CrSi2-type tantalum digermanide, +0.75% shear deformation between [0001] and [11̄00] by PBEsol (remark: without LO-TO splitting) → highest zone-center phonon frequency 251 cm-1
orthorhombic Cu₂CdGeS₂Se₂ [Fmm2] by LDA (remark: without LO-TO splitting) → highest zone-center phonon frequency 339 cm-1
monoclinic SrCa₃Sn₂O₈ [Pm] by r²SCAN (remark: without LO-TO splitting) → highest zone-center phonon frequency 617 cm-1
trigonal BaSrCa₂O₂S₂ [P3m1] by r²SCAN (remark: without LO-TO splitting) → highest zone-center phonon frequency 556 cm-1
tetragonal HgCd₂ZnTe₄ [I4̄] by PBEsol (remark: without LO-TO splitting) → highest zone-center phonon frequency 173 cm-1
cubic LiAg₂Si [Fm3̄m] by HSE06 (remark: without LO-TO splitting) → highest zone-center phonon frequency 337 cm-1
orthorhombic MgSiPAs [I2₁2₁2₁] by r²SCAN (remark: without LO-TO splitting) → highest zone-center phonon frequency 464 cm-1
rhombohedral BSiPN₄ [R3], ε_biax = +1.5% in the (101̄0) plane by r²SCAN (remark: without LO-TO splitting) → highest zone-center phonon frequency 1334 cm-1